Calculations on V substituting for Hf in HfTiZr2O8 (I-42m) (1 in 5) with DFT-r2SCAN (remark: doubtful) yield a substitution energy of 5.1 eV.

With r2SCAN+D3(BJ), we obtain for substitutional Si on the In site (next to 1 In and 3 Se) in hexagonal In2TeSe (P63mc, no. 186) (1/16 substitution) a calculated largest gap near EF of 0.254 eV and a calculated highest occupied to lowest unoccupied eigenvalue gap of 0.000 eV.

As measured, GaSb (F-43m) has a density of 5.62 g/cm³ (298 K). Calculations on GaSb (I-4m2) with DFT-PBE yield a lattice parameter a of 4.400 Å, a unit cell dimension c of 6.204 Å, a density ρ of 5.295 g/cm^3, a nearest-neighbor distance averaged over all atoms of 2.692 Å and an average nearest-neighbor distance around Ga (CN = 4) of 2.692 Å.

Calculations on ThCr2Si2-type LaPd2As2(100) surface (thickness t = 8.7 Å) with DFT-PBE yield a density of electronic states g(E) within roughly 0.2 eV on either side of the Fermi level of 0.538 states/eV per atom.

Calculations on the (100) surface of HfMoSi (Pnma) (10.4 Å film) with DFT-PBE yield a surface formation energy of 2.9 J m-2.

With rigid-ion Morse (force field), we obtain for orthorhombic SnGeO4(100) surface (Pmn21, no. 31) (thickness t = 9.3 Å) a surface formation energy of 2.2 J m-2.

Calculations on orthorhombic Ta3NbSe16I2 (F222, no. 22) with DFT-PBEsol yield a density ρ of 6.297 g/cm^3, a nearest-neighbor distance averaged over all atoms of 2.523 Å, a lattice parameter a of 12.76 Å, a unit cell dimension b of 13.31 Å, a unit cell dimension c of 13.37 Å and an average nearest-neighbor distance around Ta (CN = 8) of 2.646 Å.

With MACE-MPA-0 (machine-learned potential), we obtain for trigonal Na3TaNb2O9 (P-3m1, no. 164) an arithmetic mean of the Voigt and Reuss shear moduli of 97.68 GPa, a VRH-averaged elastic modulus E of 248.2 GPa and a max. Γ phonon freq. (computed cell) of 918.3 cm⁻¹.

Measurements on the (110) surface of InAs (F-43m) find a surface energy of 0.43 J/m² (single crystal, (110) face, indentation). Calculations on the (110) surface plane of indium monoarsenide (InAs) (thickness t = 17.2 Å) with DFT-PBE yield a surface formation energy of 0.5 J m-2.

With DFT-PBEsol, we obtain for the (110) surface of chalcopyrite CuGaTe2 (I-42d) (8.5 Å film) a nearest-neighbor distance averaged over all atoms of 2.531 Å, a z_max − z_min of the slab's atomic positions of 6.991 Å and a shortest interatomic distance of 2.473 Å.

With SevenNet-l3i5 (machine-learned potential), we obtain for trigonal Co2AlPb2(10-10) surface (P-3m1, no. 164) (thickness t = 6.9 Å) a surface formation energy of 1.4 J m-2.

With PBE+D3(BJ), we obtain for orthorhombic TiMo2ReS8 (Pmm2, no. 25) a density of electronic states g(E) within roughly 0.4 eV on either side of the Fermi level of 0.442 states/eV per atom.

With PET-MAD-S 1.6 (machine-learned potential), we obtain for a neutral vacant Se site (6-fold site) in a sheet of Sb2Se2Te (-1.5% in-plane biaxial strain, 35-atom supercell, referenced to the pure elements) an E_form of 1.4 eV.

Calculations on a freestanding sheet of trigonal GeSSe (P3m1, no. 156) (4L) with PBE+D3(BJ) yield a cleavage energy of 0.4 J m-2.

Calculations on a (110) thin film of HgMgS2 (approx. thickness: 11 Å, orientation: {100} (parent cubic basis), substitution: Pb for outermost Hg) with DFT-PBEsol yield a vacuum work function of 3.8 eV.

With DFT-PBE, we obtain for substitutional Pb in molybdenum (Mo) (1.85% Pb doping) a density of electronic states g(E) within roughly 0.4 eV on either side of the Fermi level of 0.635 states/eV per atom.

Calculations on substitutional Cd on the In site in trigonal InGa3Se4 (P3m1, no. 156) (1/4 substitution) with PBE+D3(BJ) (remark: doubtful) yield a net magnetic moment of the simulation cell (spin only) of 0.215 μ_B and a largest on-site spin moment of 0.043 μ_B.

With SevenNet-0 (machine-learned potential), we obtain for rhombohedral Co3NiPd4 (R-3m, no. 166) a C44 of 52.81 GPa, a max. Γ phonon freq. (computed cell) of 238.2 cm⁻¹, an alloy formation enthalpy from the R-3m parent compounds CoPd and NiPd of 8.917 meV/atom, a polycrystalline Poisson's ratio ν (Hill average) of 0.343, a longitudinal sound velocity vl (polycrystalline) of 4.865 km/s and a shear sound speed (polycrystalline) of 2.380 km/s.

Calculations on tetragonal Na2HF(110) surface (P4/mmm, no. 123) (thickness t = 7.0 Å) with HSE06@PBE yield an ionization potential of 5.3 eV.

With DFT-PBE, we obtain for orthorhombic K4Bi2O5 (Amm2, no. 38) an atomic volume of 23 Å^3/atom.

With RPBE, we obtain for ZrPbGeSiO8 (I-4) (remark: doubtful: it includes the strain energy of another functional's geometry) a formation enthalpy of -1.8 eV/atom.

Calculations on orthorhombic Al2BN3 (Amm2, no. 38) with rVV10 yield an average nearest-neighbor distance around Al (CN = 3) of 1.814 Å.

Calculations on cubic trimanganese silicide (Mn3Si) (Fm-3m, no. 225) with DFT-PBEsol (remark: doubtful) yield a net magnetization of 0.3 μB/atom.

With DFT (LDA), we obtain for fluorite-type cobalt disilicide (Fm-3m, no. 225) a density of electronic states g(E) within roughly 0.4 eV on either side of the Fermi level of 0.348 states/eV per atom.

With SevenNet-l3i5 (machine-learned potential), we obtain for a neutral S vacancy (site 1 of 3) in 6H-ZnS (P63mc) (36-atom cell, Zn-rich) an E_form of 2.3 eV.

Calculations on a neutral Si self-interstitial in monoclinic GeSi5N8 (Pm, no. 6) (supercell of 28 atoms) with B3LYP (remark: doubtful) yield a calculated largest gap near EF of 2.316 eV.

With DFT-PBE, we obtain for trigonal BaCaGa4P4(11-20) surface (P-3m1, no. 164) (thickness t = 3.9 Å) an electron affinity of 2.6 eV.

With PBE+D3(BJ), we obtain for substitutional Sb on the Se site (next to 3 Mo) in trigonal MoVS2Se2 (P3m1, no. 156) (1/8 substitution) a density of electronic states g(E) within roughly 0.4 eV on either side of the Fermi level of 0.477 states/eV per atom, a spin polarization near EF of -17.95 %, a net magnetic moment of the simulation cell (spin only) of 3.055 μ_B and a largest on-site spin moment of 0.744 μ_B.

With SevenNet-l3i5 (machine-learned potential), we obtain for orthorhombic TiGeO4(010) surface (Cmmm, no. 65) (thickness t = 9.8 Å) a surface formation energy of 1.0 J m-2.

Calculations on TaCo2Al (P4/mmm) with RPBE yield a density of electronic states g(E) within roughly 0.4 eV on either side of the Fermi level of 0.721 states/eV per atom.

With SevenNet-l3i5 (machine-learned potential), we obtain for trigonal Mg2CdZnO4 (P3m1, no. 156) a formation enthalpy of -1.9 eV/atom.

In the lab, bulk SnSe2 (CdI2 type, P-3m1) shows a smallest direct gap of 1.62 eV (single crystal, 300 K, forbidden direct transitions, optical absorption edge). With HSEsol, we obtain for a freestanding sheet of 1T-stannic selenide (P-3m1, no. 164) (3L) a calculated smallest valence-to-conduction band gap at the same k-point of 1.506 eV.